extra Ge atom in OSG (SiCOH) with a CH3:Si ratio of 1:3, in the 0 charge state, mean over the most stable site of each cell | HSE06 on r2SCAN geometries (remark: not checked against measurements; the glass is a bond-switching model) | E_sol (ref. free Ge atom): -1.56 eV
(Be, Hf)-codoped w-GaN with Be on 8.33% and Hf on 8.33% of cation sites, zero stress, single Ga40Be4Hf4N48 SQS, homogeneous polarization switching via the nonpolar h-BN-like phase | r2SCAN+rVV10 | mean anion–cation relative displacement: 1.238 angstrom | average effective charge carried by an anion during switching: -2.97 e
Ag_i in amorphous HfO2, ground-state site in each structural model, averaged over models | DD-PBE0 on r2SCAN geometries (remark: not checked against measurements; a learned potential made the glass; an electronic state is unsure) | (+/-) level relative to the valence band maximum: 4.27 eV
rhombohedral perovskite lanthanum aluminium oxide, H_i-H_i complex, charge +2, Ci symmetry, local vibrational mode: the 5th highest of 5, shared by the defect's H and H | r2SCAN | KE(H)/KE(mode) for one of the defect's two H atoms: 0.37 | mode kinetic energy fraction on the second of the defect's two H atoms: 0.35 | angle of the mode eigenvector to the crystallographic c axis at one of the defect's two hydrogen atoms: 56 degrees
reaction SiH3CH3* → CH3* + SiH3* on Si-terminated PtSi(011) (axes b < a < c) precovered with 15.8 Si per nm², 1.58 nm² of surface per periodic cell | optB88-vdW//rev-vdW-DF2 (remark: the same calculation in rev-vdW-DF2 missed its lab check on clean surfaces' barriers; the search may have missed a lower arrangement of the layer; it binds differently on the clean surface) | coverage-induced shift of the transition-state energy from its clean-surface value, both relative to the gas phase: 0.49 eV
atomic F on Mo3Si(110), Si termination, precovered by 14.8 Si per nm², 1.35 nm² of surface per periodic cell | rev-vdW-DF2 (remark: the surface itself rearranges; the layer rearranges into a higher form than its reference, and a lower one may exist; an adsorbed state may be short-lived; the layer has a lower arrangement that the search missed) | q_ads (Bader): -0.87 e | Δφ on adsorption: 0.18 eV | ω_max of the adsorbate (harmonic): 622 cm⁻¹
gas-phase reaction Al(CH3CH(CH3)O)(CH3)2 + SiF(OSiH3)3 → Al(CH3CH(CH3)O)(CH3)F + Si(CH3)(OSiH3)3, second reactant: a molecular model of a fluoride; surface modeled: silica | PBE0-D3(BJ)//ωB97X-D3(BJ) (remark: not checked against measurements; a lower saddle may exist) | activation enthalpy ΔH‡ at 298 K for the singlet pathway from isolated reactants: 39.6 kJ/mol
CoCl adsorbed on Al/Co-terminated CoAl(110) precovered with 6.6 Cl per nm², 0.91 nm² cell | rev-vdW-DF2 | q_ads (Bader): -0.49 e | Δφ on adsorption: 0.56 eV | ω_max of the adsorbate (harmonic): 434 cm⁻¹
reaction OH* → H* + O* on Al/Cu-terminated θ-CuAl2(101) | RPBE//rev-vdW-DF2 | ETS − EIS, with the adsorbed reactant as initial state: 1.19 eV
single Sn adatom on Cl-terminated Si(111) (one Cl per surface Si atom) | r2SCAN+rVV10 (remark: may depend on the cell and k-mesh) | d_min(adatom–Cl) at the saddle point of the lowest-energy hopping path: 2.65 angstrom | perpendicular height at the transition state for the most favourable hop, referenced to the clean surface's highest atom: 1.28 angstrom | abs(μ_spin) on the adatom (Hirshfeld, easiest-hop saddle): 0.73 μ_B
gaseous GaCl2(dmp), name: dichloro(3-dimethylaminopropyl)gallium | binary-encounter-Bethe (BEB) theory on G0W0 levels//ωB97X-D3(BJ) (remark: not checked against measurements) | σ_ion (total, electron impact, 70 eV): 25.8 Å² | σ_ion (total, electron impact, 100 eV): 25.1 Å² | σ_ion (total, electron impact, 200 eV): 20.0 Å² | σ_ion (total, electron impact, 500 eV): 12.0 Å² | σ_ion (total, electron impact, 1000 eV): 7.35 Å²
4-layer GaS with AbbA BccB CaaC BccB stacking, stacking order: bottom → top, anions: uppercase | rev-vdW-DF2 with spin-orbit coupling (remark: not checked against measurements) | layer-projected weight of the conduction band minimum (CBM) on layer 1 from the bottom: 21 % | layer-projected weight of the conduction band minimum (CBM) on layer 2 from the bottom: 31 % | layer-projected weight of the conduction band minimum (CBM) on layer 3 from the bottom: 29 % | layer-projected weight of the conduction band minimum (CBM) on layer 4 from the bottom: 18 %
Pd substituted for one Ta atom 3.7 Å beneath the N-terminated (10-11) surface of ε-TaN | BEEF-vdW on rescaled rev-vdW-DF2 geometries (remark: the same calculation in rev-vdW-DF2 missed its lab check on pure metals; metastable, as a structure with a displaced host atom lies over 1 eV lower) | E_f(Pd_Ta) with respect to solid Pd and Ta: 4.97 eV
Ti5Si3 (P63/mcm), Fe migration by the vacancy mechanism, on Ti's site, paired with a vacancy of Ti | PBEsol on r2SCAN geometries (remark: not checked against measurements; a lower path may be missing; activation energies built on it missed their lab check) | diffusion barrier along [001]: 2.67 eV | upper bound on the 3D migration barrier: 2.67 eV | highest transition-state energy among the impurity hops, referenced to the ground-state impurity–vacancy complex: 2.77 eV
perovskite CaTiO3:La,Sc (4 La_Ca + 4 Sc_Ti per 8 f.u.), single quasirandom supercell with P1 symmetry at zero stress, pseudocubic axes a, b, c from shortest to longest | PBEsol (remark: the same calculation in PBEsol on the r2SCAN+rVV10 structure missed its lab check) | high-frequency dielectric constant along a: 5.37 | high-frequency dielectric constant along b: 5.44 | optical permittivity ε∞ along c: 5.40
the aqueous cleavage of the Si-C bond of SiF3-CH2Si(OH)3 (a cluster model of SiC or SiCO) by water, 3 further explicit waters, in pure water, an alternative to the lowest path found, associative path | r2SCAN-D4/SMD//B3LYP-D4 (remark: this method missed its lab check) | ΔG‡ at 25 °C (maximum rise in G from the reactants or any prior minimum): 133.9 kJ/mol
F_i in low-density a-InGaZnO4 (ρ = 4.75 g/cm³), site-averaged | DD-PBE0 (remark: a learned potential made the glass; not checked against measurements; a lower hop is often missed; one hop doesn't show how mobile it is) | lowest F hopping barrier, q = -1: 0.86 eV
monoclinic (P21/c) Hf0.5Zr0.5O2 with Sc on 3.12% of the cation sites and H on 1.56% of the anion sites, stress-free, one quasi-random Zr16Hf15ScO63H cell | PBEsol (remark: not checked against measurements) | ΔE vs. Pca2_1: -57.9 meV per formula unit
NiSi (Pnma), Al-C pair (Al on Si's site and C off-centre on a vacant Ni site), MnP type structure, 96-site supercell, 4.13 Å apart, on lattice sites 3.48 Å apart, sharing 1 host neighbour, C beside 4 Si and 1 Ni | r2SCAN | change in relaxation volume upon pair formation: 0.4 Å3 | maximum displacement d_max of the host atoms: 0.67 angstrom | Bader charge on Al: 1.96 e | shortest aluminum-nickel distance: 2.38 angstrom | distance of the aluminum atom from its nominal lattice position: 0.11 angstrom | Bader charge on C: -2.54 e
4H-carborundum, P_Si-Ti_Si complex, 4H polytype, charge 0, spin 1/2, on the quasi-cubic site of Si and the quasi-cubic site of Si, about C1 symmetry, nucleus: Ti with 4 C at 2.02 to 2.11 Å, part of the defect and with the most spin | r2SCAN on HSE06 geometries | integrated spin magnetization in the atom's Voronoi volume: 0.717 electrons
amorphous oxide of In and Ga in the atomic ratio 1:1, Ga atom (bonded to 4 O; 2.56 Å from the defect) at interstitial H (charge -1; as a hydroxyl; nearest metals Ga at 2.3 Å, Ga at 2.6 Å, In at 2.6 Å, Ga at 2.7 Å and In at 2.7 Å) | LAK on r2SCAN geometries (remark: such values missed their lab check; a learned potential made the glass; metals trap two of the electrons, and in HSE06 such forms are almost never as stable as charge +1; includes a lasting rearrangement of the glass) | ⁷¹Ga C_Q: -15.2 MHz
decomposition of SiF4* to SiF3* + F* on Ru/Si-terminated RuSi(110) in the CsCl structure type, preloaded with 3.1 Cl/nm², 0.97 nm² of surface per periodic cell | r2SCAN+rVV10//rev-vdW-DF2 (remark: the same calculation in rev-vdW-DF2 missed its lab check on clean surfaces' barriers; DFT didn't follow the whole path; it binds differently on the clean surface) | coverage-induced shift of the transition-state energy from its clean-surface value, both relative to the gas phase: -0.17 eV
clean Mo(110), band of the antisymmetric C-H stretch of CH3 bonded to Al (2 modes per cell) at the reacting site after the step AlHMe2 → AlMe2* + H*, cell covering 1.1 square nanometres | rev-vdW-DF2 (remark: not checked against measurements; the product may have lower forms) | IR intensity per cell with the field normal to the surface: 0.9 km/mol
Zr-substituted rutile GeO2 (P42/mnm) ([Zr] = 7.5×10²⁰ cm⁻³, 2.08% of Ge sites), periodic charge-neutral doping, pristine r2SCAN lattice constants, SOC not included | LAK on r2SCAN geometries (remark: not checked against measurements) | second Zr d level from the bottom in the conduction band, centroid E − E_VBM: 5.54 eV | lower edge of the second-lowest Zr d resonance in the conduction band relative to the valence band maximum: 5.23 eV | upper edge of the second-lowest zirconium d level in the conduction band above the valence-band maximum: 5.72 eV | occupation of the second-lowest conduction-band Zr d level: 0.0 % | Zr-projected weight of the second-lowest Zr d level within the conduction band: 67 %